DFT results

Formula, System, Method, Remark, Mean ICOHP(Cl–Ga) for added Cl with 1 Ga and 1 In neighbours [eV], Mean chlorine–gallium bond order ICOBI for newly added chlorine bonded to 1 gallium and 1 indium, Mean ICOHP(Cl–In) for added Cl with 1 Ga and 1 In neighbours [eV], Mean Cl–In ICOBI bond order of added Cl atoms bonded to 1 Ga and 1 In
Cl/In0.5Ga0.5As(110) with 1.4 Cl atoms nm⁻² adsorbed on the originally clean surface, 1.46 nm² cell, r2SCAN+rVV10, "a rebuilt layer, which a real surface needn't reach; from a provisional projection; the alloy is an ordered stand-in", -4.19, 0.57, -2.23, 0.34